Calculated properties

compound	system	method	remark	result
amorphous In-Ga-Zn oxide (In:Ga:Zn = 1:4:1)	Ga atom (bonded to 4 O; 3.91 Å from the defect) at an O vacancy (charge 0; the missing O was bonded to 1 In and 2 Ga; nearest metals Ga at 1.3 Å, In at 1.9 Å, Ga at 2.0 Å, Zn at 3.3 Å and Ga at 3.4 Å)	LAK on r²SCAN geometries	such values missed their lab check; a learned potential made the glass	⁷¹Ga QCC (C_Q) 13.2 MHz
amorphous In-Ga-Zn oxide (In:Ga:Zn = 1:3:2)	Ga atom (bonded to 5 O at 1.89 to 2.08 Å), defect-free, quenched sample 8	LAK on r²SCAN geometries	such values missed their lab check; a learned potential made the glass	⁷¹Ga QCC (C_Q) 11.1 MHz
amorphous Ga-Zn-O with Ga:Zn = 1:1	Ga atom (bonded to 4 O; 3.96 Å from the defect) at interstitial H (charge -1; as H on metal; nearest metals Zn at 1.6 Å, Zn at 2.0 Å, Zn at 3.2 Å, Ga at 3.2 Å and Zn at 3.5 Å)	HSE06 on r²SCAN geometries	such values missed their lab check; a learned potential made the glass; usually not the lowest form at this charge	⁷¹Ga QCC (C_Q) -22.7 MHz
amorphous Ga-Zn-O with Ga:Zn = 5:1	Ga atom (bonded to 4 O; 3.05 Å from the defect) at an O vacancy with two H 2.7 and 4.2 Å away (charge +2; as one H on metal and a hydroxyl; the missing O was bonded to 3 Ga; the metals nearest to the vacant site are Ga at 2.0 Å, Ga at 2.1 Å, Ga at 2.4 Å, Ga at 2.8 Å and Ga at 3.4 Å)	HSE06 on r²SCAN geometries	such values missed their lab check; a learned potential made the glass; the sign means little, as η is near 1	⁷¹Ga QCC (C_Q) -23.0 MHz
amorphous In-Ga-O with In:Ga = 1:2	Ga atom (bonded to 5 O at 1.82 to 2.16 Å), quenched structure 8, no defects	LAK on r²SCAN geometries	such values missed their lab check; a learned potential made the glass	⁷¹Ga QCC (C_Q) -27.3 MHz
amorphous Ga2O3	Ga atom (bonded to 5 O at 1.91 to 1.99 Å), defect-free, quenched sample 8	LAK on r²SCAN geometries	such values missed their lab check; a learned potential made the glass	⁷¹Ga QCC (C_Q) 25.8 MHz
amorphous Ga-Zn-O with Ga:Zn = 1:2	Ga atom (bonded to 5 O; 3.96 Å from the defect) at an O vacancy (charge +2; the missing O was bonded to 4 Zn; nearest metals Zn at 2.2 Å, Zn at 2.6 Å, Zn at 2.8 Å, Ga at 3.1 Å and Zn at 3.3 Å)	LAK on r²SCAN geometries	such values missed their lab check; a learned potential made the glass; includes a lasting rearrangement of the glass	⁷¹Ga QCC (C_Q) -12.1 MHz
amorphous Ga-Zn oxide (Ga:Zn = 2:1)	Ga atom (bonded to 4 O; 3.74 Å from the defect) at an O vacancy with one H 2.5 Å away (charge -1; as H on metal; the missing O was bonded to 2 Ga and 2 Zn; the metals nearest to the vacant site are Zn at 1.6 Å, Ga at 2.1 Å, Ga at 2.2 Å, Zn at 2.4 Å and Ga at 3.6 Å)	DFT (r2SCAN)	such values missed their lab check; a learned potential made the glass; metals trap two of the electrons; the sign means little, as η is near 1	⁷¹Ga QCC (C_Q) 13.7 MHz; EFG asymmetry parameter η 0.91
amorphous In-Ga-Zn-O (In:Ga:Zn = 10:1:1)	Ga atom (bonded to 5 O; 2.96 Å from the defect) at an O vacancy holding two H (charge 0; as two H on metals; the missing O was bonded to 2 Ga and 1 Zn; nearest metals Ga at 1.6 Å, Ga at 2.1 Å, Zn at 2.1 Å, Ga at 3.2 Å and In at 3.5 Å)	HSE06 on r²SCAN geometries	such values missed their lab check; a learned potential made the glass; includes a lasting rearrangement of the glass	⁷¹Ga QCC (C_Q) 25.8 MHz
amorphous In-Ga oxide (In:Ga = 2:1)	Ga atom (with a share of the trapped electrons; neighbours O at 1.93, 1.93, 2.01 and 2.05 Å; nearest metal In at 2.86 Å; 1.86 Å from the defect) at an O vacancy (charge 0; the missing O was bonded to 1 In and 2 Ga; nearest metals In at 1.5 Å, Ga at 1.9 Å, In at 3.2 Å, Ga at 3.2 Å and Ga at 3.4 Å)	DFT (r2SCAN)	such values missed their lab check; a learned potential made the glass; includes a lasting rearrangement of the glass	⁷¹Ga QCC (C_Q) -12.0 MHz; EFG asymmetry parameter η 0.52
amorphous In-Ga-Zn-O (In:Ga:Zn = 2:1:1)	Ga atom (bonded to 4 O; 3.83 Å from the defect) at interstitial H (charge -1; as H on metal; nearest metals In at 1.8 Å, In at 2.7 Å, Zn at 2.8 Å, Zn at 2.9 Å and Zn at 3.5 Å)	LAK on r²SCAN geometries	such values missed their lab check; a learned potential made the glass; usually not the lowest form at this charge; the sign means little, as η is near 1	⁷¹Ga QCC (C_Q) 17.0 MHz
amorphous In-Ga-Zn-O (In:Ga:Zn = 2:3:1)	Ga atom (neighbours O at 1.76, 1.76 and 1.79 Å; nearest metal Zn at 2.90 Å; 2.37 Å from the defect) at an O vacancy (charge +2; the missing O was bonded to 2 In and 2 Ga; nearest metals Ga at 2.4 Å, In at 2.5 Å, Ga at 2.6 Å, In at 2.9 Å and In at 3.6 Å)	LAK on r²SCAN geometries	such values missed their lab check; a learned potential made the glass	⁷¹Ga QCC (C_Q) 65.0 MHz; EFG asymmetry parameter η 0.06
amorphous In-Ga-Zn-O (In:Ga:Zn = 3:2:1)	Ga atom (bonded to 4 O at 1.79 to 1.91 Å), quenched structure 7, no defects	r²SCAN with semicore states	such values missed their lab check; a learned potential made the glass; the sign means little, as η is near 1	⁷¹Ga QCC (C_Q) 24.7 MHz
a-InGaZnO₄ (cooling rate 270 K/ps)	Ga atom (bonded to 4 O; 3.48 Å from the defect) at an O vacancy with one H 4.0 Å away (charge -1; as H on metal; the missing O was bonded to 2 In and 1 Ga; the metals nearest to the vacant site are Zn at 1.7 Å, In at 2.0 Å, In at 2.5 Å, Zn at 3.0 Å and Ga at 3.5 Å)	HSE06 on r²SCAN geometries	such values missed their lab check; a learned potential made the glass; it may ionize in a larger cell; metals trap two of the electrons, and in HSE06 such forms are almost never as stable as charge +1	⁷¹Ga QCC (C_Q) 20.2 MHz
amorphous In-Ga-Zn-O (In:Ga:Zn = 1:2:1)	Ga atom (neighbours O at 1.88, 1.88, 1.95, 2.02 and 2.08 Å; nearest metal Ga at 2.78 Å; 3.63 Å from the defect) at an O vacancy (charge +2; the missing O was bonded to 1 In and 3 Ga; nearest metals In at 2.0 Å, Ga at 2.3 Å, Ga at 2.3 Å, Ga at 2.6 Å and Ga at 3.4 Å)	DFT (r2SCAN)	such values missed their lab check; a learned potential made the glass; includes a lasting rearrangement of the glass	⁷¹Ga QCC (C_Q) -16.1 MHz; EFG asymmetry parameter η 0.76
amorphous In-Ga oxide (In:Ga = 1:5)	Ga atom (bonded to 4 O; 3.47 Å from the defect) at an O vacancy (charge 0; the missing O was bonded to 1 In and 2 Ga; nearest metals Ga at 1.4 Å, In at 1.7 Å, Ga at 2.6 Å, Ga at 3.5 Å and Ga at 3.5 Å)	LAK on r²SCAN geometries	such values missed their lab check; a learned potential made the glass; includes a lasting rearrangement of the glass	⁷¹Ga QCC (C_Q) 11.6 MHz
amorphous In-Ga-Zn-O (In:Ga:Zn = 1:3:6)	Ga atom (with a share of the trapped electrons; neighbours O at 1.85, 1.86 and 1.93 Å; nearest metal Ga at 2.37 Å; 2.02 Å from the defect) at an O vacancy (charge 0; the missing O was bonded to 2 Ga and 1 Zn; nearest metals Ga at 1.0 Å, Ga at 2.0 Å, Zn at 2.4 Å, Zn at 3.1 Å and Zn at 3.6 Å)	HSE06 on r²SCAN geometries	such values missed their lab check; a learned potential made the glass	⁷¹Ga QCC (C_Q) -22.5 MHz; EFG asymmetry parameter η 0.85
amorphous In-Ga-Zn oxide (In:Ga:Zn = 1:1:4)	Ga atom (bonded to 5 O; 3.89 Å from the defect) at an O vacancy with one H 4.2 Å away (charge -1; as H on metal; the missing O was bonded to 1 In and 3 Zn; the metals nearest to the vacant site are Ga at 1.5 Å, In at 1.8 Å, Zn at 2.5 Å, Zn at 2.6 Å and Zn at 3.3 Å)	DFT (r2SCAN)	such values missed their lab check; a learned potential made the glass; metals trap two of the electrons, and in HSE06 such forms are almost never as stable as charge +1	⁷¹Ga QCC (C_Q) -15.6 MHz; EFG asymmetry parameter η 0.24
amorphous In-Ga-Zn-O (In:Ga:Zn = 1:1:2)	Ga atom (bonded to 4 O; 3.34 Å from the defect) at an O vacancy (charge +2; the missing O was bonded to 4 Zn; nearest metals Zn at 2.2 Å, Zn at 2.5 Å, Zn at 2.6 Å, Ga at 3.3 Å and Ga at 3.6 Å)	DFT (r2SCAN)	such values missed their lab check; a learned potential made the glass	⁷¹Ga QCC (C_Q) 18.7 MHz; EFG asymmetry parameter η 0.60
amorphous In-Ga-Zn-O (In:Ga:Zn = 2:1:2)	Ga atom (bonded to 4 O; 3.58 Å from the defect) at interstitial H (charge -1; as a hydroxyl; nearest metals Zn at 2.6 Å, Zn at 2.7 Å, In at 2.7 Å, Ga at 3.0 Å and Zn at 3.2 Å)	DFT (r2SCAN)	such values missed their lab check; a learned potential made the glass; it may ionize in a larger cell; metals trap two of the electrons, and in HSE06 such forms are almost never as stable as charge +1; includes a lasting rearrangement of the glass	⁷¹Ga QCC (C_Q) 7.6 MHz; EFG asymmetry parameter η 0.58
amorphous In-Ga-Zn-O (In:Ga:Zn = 4:1:1)	Ga atom (bonded to 4 O; 3.31 Å from the defect) at interstitial H (charge +1; as a hydroxyl; nearest metals In at 2.7 Å, Zn at 2.7 Å, Zn at 2.8 Å, In at 2.8 Å and In at 2.9 Å)	DFT (r2SCAN)	such values missed their lab check; a learned potential made the glass	⁷¹Ga QCC (C_Q) 10.8 MHz; EFG asymmetry parameter η 0.42
amorphous In-Ga-O with In:Ga = 1:1	Ga atom (bonded to 4 O and 1 H; to 5 O without the defect; 1.92 Å from the defect) at an O vacancy holding two H (charge 0; as two H on metals; the missing O was bonded to 2 In and 2 Ga; nearest metals Ga at 2.2 Å, Ga at 2.2 Å, In at 2.3 Å, In at 2.8 Å and In at 3.4 Å)	DFT (r2SCAN)	such values missed their lab check; a learned potential made the glass	⁷¹Ga QCC (C_Q) 17.0 MHz; EFG asymmetry parameter η 0.76